β-Si3N4(0001) with 6.0 F and 6.0 NH per nm², one impact of a neutral 25 eV Ar atom, incident along the normal, aimed at a point 0.1 Å from the highest Si atom, on a line that passes 0.93 Å from F 1.1 Å above the top and 0.10 Å from Si 0.1 Å below the top, slab at 0 K, depths below the host's highest atom, negative above it by r2SCAN molecular dynamics (remark: one trajectory, not a mean) -> gain in potential energy (at 42.8 fs) 15.46 eV, gain in potential energy (at 66.8 fs) 15.59 eV, gain in potential energy (at 84.8 fs) 13.77 eV, gain in potential energy (at 101.3 fs) 12.01 eV, gain in potential energy (at 117.8 fs) 10.26 eV, gain in potential energy (at 134.3 fs) 8.25 eV
non-crystalline In-Zn oxide of metal composition In:Zn = 2:1, Zn atom (bonded to 4 O; 3.14 Å from the defect) at interstitial H (charge -1; as H on metal; nearest metals Zn at 2.0 Å, In at 2.0 Å, Zn at 2.0 Å, Zn at 2.3 Å and Zn at 3.1 Å) by r2SCAN (remark: not checked against measurements; a learned potential made the glass; it may ionize in a larger cell; usually not the lowest form at this charge; without the cell's charged background, about 0.2 eV higher per unit of positive charge; with the core hole its sign may differ) -> initial-state Zn 1s binding-energy shift (relative to its element's mean in the defect-free film) 0.17 eV, initial-state Zn 1s binding-energy shift (relative to the same atom without the defect) 0.02 eV
γ-InSe:Cd (R3m) with 3.12% of In replaced by Cd (5.3 × 10^20 cm^-3), bulk, neutral dopants in a periodic supercell, site with 3 Se and 1 In neighbors below the layer midplane (along z), pristine r2SCAN+rVV10 lattice constants, 3m site symmetry, SOC neglected by r2SCAN on r2SCAN+rVV10 geometries (remark: not checked against measurements; another form is close in energy, and other methods may prefer it) -> number of free holes per dopant 1
reaction Al(C2H5)2(Cp)* → Al(C2H5)(Cp)* + C2H5* on Al-terminated Ni2Al3(10-11) by harmonic transition-state theory on optB88-vdW//rev-vdW-DF2 (remark: the same calculation in rev-vdW-DF2 missed its lab check on barriers; no saddle was found on the path) -> log10 of the reaction probability per collision from the gas (300 °C) 0.0
gas-phase dissociative electron attachment e⁻ + MgCp(OSiMe3) → Mg(OSiMe3)⁻ + Cp by B2GP-PLYP-D3(BJ)//ωB97X-D3(BJ) (remark: not checked against measurements) -> thermochemical threshold energy at 0 K 2.24 eV
hydrogen-terminated silicon (100)-(2×1) with one hydrogen atom at each end of every dimer, those unreacted Si-H bonds that were held in place (7 per cell) around the step Si-H* + SiMe3(NMe2) → Si-SiMe3* + HNMe2, computational cell 1.2 nm² in area by finite-field PBEsol (remark: not checked against measurements; each bond is taken as a local mode) -> summed infrared intensity of their stretches (before the step, field normal to the surface) 95 km/mol
low-cristobalite SiO2 (101) facet terminated by single silanols at 4.9/nm², C atom (in C2H6NSi; bonded to 3 H and N) of the adsorbed product of the step O-SiH(NMe2)2* → O-SiH(NMeCH2)* + HNMe2 (earlier: SiH(NMe2)3 binds at O-H and loses NMe2 as HNMe2), surface coverage 0.61 nm⁻² by r2SCAN ΔSCF on r2SCAN+rVV10 geometries (remark: not checked against measurements; the product may have lower forms) -> core-level C 1s binding-energy shift (relative to C bonded to 3 H and N in gaseous SiH(NMe2)3) 0.26 eV
SiCl3N(C(CH3)(NCH3))(CH3)* → Me-amd* + SiCl3* on the Co/Si-terminated CoSi2(110) surface, Me-amd: N,N'-dimethylacetamidinate by optB88-vdW//rev-vdW-DF2 (remark: the same calculation in rev-vdW-DF2 missed its lab check; the saddle is mainly another motion than the bond's breaking) -> energy of the transition state relative to the gas-phase reactant -0.14 eV
Nb_2 adsorbed on pristine rutile TiO2(110), lowest-energy geometry found, no chemical reaction with the support by rev-vdW-DF2 (remark: the same calculation in r2SCAN+rVV10 missed its lab check; rests on an intact structure that is metastable against reacting with the surface; the program warned about an electronic state; its magnetic state differs between methods; depends on the slab's thickness) -> binding energy per atom against free atoms (positive if bound) 5.65 eV
reaction Rh(hfac)(CO)2* → Rh(hfac)(CO)* + CO* on Rh(211) precovered with 5.6 CO per nm², 1.78 nm² cell, hfac: hexafluoroacetylacetonate by r2SCAN+rVV10//rev-vdW-DF2 (remark: the same calculation in rev-vdW-DF2 missed its lab check on clean surfaces' barriers; the slab's lower magnetic state isn't used; it binds differently on the clean surface) -> energy of the transition state less that on the clean surface, both relative to the gas 1.36 eV
the aqueous cleavage of the Si-O bond of Si(C2H5)(CH3)2-OSiH3 (a cluster model of a silylated oxide or low-k film) by HF2⁻, 3 further explicit waters, etchant at 1 mol/L, an alternative to the lowest path found, direct path with no adduct by LC-ωPBE-D3(BJ)/SMD//B3LYP-D4 (remark: this method missed its lab check) -> Gibbs energy barrier at 25 °C (largest rise from the reactants or any minimum reached first) 96.8 kJ/mol
monoclinic hafnium oxide, Ba–N complex (Ba_Hf–N_O), energetically preferred configuration in each charge state by HSE06 (remark: not checked against measurements) -> relaxation volume (charge +3, Fermi level at the valence band top) 17.7 Å³, relaxation volume (charge +3, Fermi level at the conduction band bottom) 17.9 Å³, slope of the formation energy with tensile biaxial strain in the (001) plane (charge +3, Fermi level at the valence band top) -302 meV/%, slope of the formation energy with tensile strain under uniaxial stress along [100] (charge +3, Fermi level at the valence band top) -38 meV/%